We ran r2SCAN+U on FePaMoO6 (P-31c) and found that its net magnetization is 0.33 Bohr magnetons per atom.